Simulation summary

With r²SCAN, we obtain for an In atom (with a share of the trapped electrons; neighbours O at 2.13, 2.13 and 2.22 Å; nearest metal Zn at 2.64 Å; 1.95 Å from the defect) at an O vacancy holding one H (charge -1; as H on metal; the missing O was bonded to 1 In, 1 Ga and 1 Zn; nearest metals In at 2.0 Å, Zn at 2.0 Å, Ga at 2.0 Å, Ga at 3.0 Å and Zn at 3.7 Å) in low-density amorphous InGaZnO$_4$ (4.75 g/cm³) (remark: not checked against measurements; a learned potential made the glass; it may ionize in a larger cell; metals trap two of the electrons, and in HSE06 such forms are almost never as stable as charge +1; without the cell's charged background, about 0.2 eV higher per unit of positive charge; with the core hole its sign may differ) an initial-state In 1s binding-energy shift (relative to its element's mean in the defect-free film) of -0.38 eV and an initial-state In 1s binding-energy shift (relative to the same atom without the defect) of -0.48 eV.